When initially bare rutile TiO2(110), after adsorbing 7.8 HF per nm² (1.15 nm² cell) is calculated with r2SCAN+rVV10 (remark: a rebuilt layer, which a real surface needn't reach; sensitive to the slab's thickness), the change in vacuum level on surface modification, aligned to the potential in the slab interior is -0.02 eV.